Calculated properties

| formula | symmetry | system | theory | result |
|---|---|---|---|---|
| Y₄Hf₂As₅P | No. 8 | -1.2% uniaxial deformation along [010] | r2SCAN | near-Fermi-level density of states (DOS, window half-width ≈ 0.4 eV) 0.264 states/eV per atom; energy difference ΔE with respect to the unstrained lattice 1.522 meV/atom; uniaxial tensile stress (negative in compression) -1.795 GPa |
| HgZn₆Se₇ | No. 160 | - | PBEsol | formation energy per atom -0.59 eV per atom |
| RhCu₁₁ | No. 12 | - | r2SCAN | Debye characteristic temperature from elastic data 360.6 K |
| NaPuCO₅ | No. 194 | - | PBEsol | electron effective mass m* 4.72 mₑ |